formula, symmetry, theory, result
Zr2O (0001) surface, No. 162, r²SCAN, surface energy 1.68 J/m2
TlAl3As4, No. 121, r2SCAN+rVV10, net magnetic moment 0.00 μB/atom
La2Ni2O5, No. 15, Boltzmann equation in r2SCAN+U, "share of the lattice thermal conductivity that is tunnelling between modes at 300 K by the Boltzmann equation in r2SCAN+U 17.00 %; mean width of the phonons, as a share of their frequency, at 300 K by the Boltzmann equation in r2SCAN+U 3.80 %"
Co2OsGe4, No. 88, r²SCAN, net magnetic moment 0.00 μB/atom